Compound  System  Functional  Remark  Result
amorphous HfO2 with 6.7 F/nm²  reaction Hf* + F* + Si(CH3)3(OCH3)(g) → Hf(OCH3)* + SiF(CH3)3(g) at a top Hf atom (originally bonded to 5 F and 1 O), surface area of 1.19 nm² per cell  rev-vdW-DF2//r²SCAN+rVV10  not checked against measurements; one patch of a glass that a learned potential made; the surface is metastable, as it has a lower form  ΔE of ligand uptake -0.49 eV
single gas-phase pair of neutral N and La atoms  lowest-energy electronic solution found, head-on encounter, energy as ECM  scalar-relativistic Hartree-Fock  not checked against measurements  distance of closest approach r0 at E = 3 eV 1.430 Å; distance of closest approach r0 at E = 10 eV 1.301 Å; distance of closest approach r0 at E = 30 eV 1.135 Å; distance of closest approach r0 at E = 100 eV 0.915 Å; distance of closest approach r0 at E = 300 eV 0.682 Å; distance of closest approach r0 at E = 1000 eV 0.4605 Å